[PBE] rhombohedral AlGaIn2P4 in R3m, under uniaxial strain of +1.2% in the [11-20] direction: average Poisson strain = -0.299 %
[PBEsol] wurtzite ZnS in P63mc, under uniaxial strain of +0.8% in the [11-20] direction: average Poisson strain = -0.239 %
[PBE] hexagonal AlGaIn2O6 in P-6m2, under uniaxial strain of +3% in the [0001] direction: average Poisson strain = -0.814 %
[LDA] w-BN in P63mc, under uniaxial strain of -3% in the [0001] direction: average Poisson strain = 0.196 %
[r2SCAN] tetragonal Ti2CaBaO6 in P4/mmm, under uniaxial strain of -1.6% in the [110] direction: average Poisson strain = 0.390 %
[PBEsol] D022 Pt3V, under uniaxial strain of -1% in the [110] direction: average Poisson strain = 0.284 %
[PBE+D3(BJ)] 2H-WSe2, under uniaxial strain of +1.6% in the [1-100] direction: average Poisson strain = -0.261 %
[PBE] trigonal CrTi2N3 in P-3m1, under uniaxial strain of +4.5% in the [0001] direction: average Poisson strain = -0.988 %